First-principles data

Formula	Symmetry	Theory	Result
Sr5Al2F16	Ccce	r²SCAN	mass per unit volume 4.03 g/cc
Ni3Mn(PO4)4	Pm	r2SCAN+U	shear modulus μ 60.8 GPa; elastic modulus (E) 143 GPa; Poisson coefficient 0.18; mass per unit volume 4.00 g/cc; modulus of hydrostatic compression 73.8 GPa; universal anisotropic index 0.14